First-principles data

Task: estimate the PBE result for Rh/Ir(111) at −2% strain.
Answer: d-band centre -2.09 eV, lowest exchange energy with the second layer -0.05 eV, height of OH above the scaling line -0.03 eV and overpotential of oxygen reduction 1.32 V

Q: What does PBE give for −2%-strained Pd/Pt(111) at 150 °C?
A: The d-band centre is -1.95 eV, the lowest exchange energy with the second layer is -0.08 eV, the CO adsorption energy is -1.74 eV and the M-CO stretch of atop CO is 458 cm⁻¹.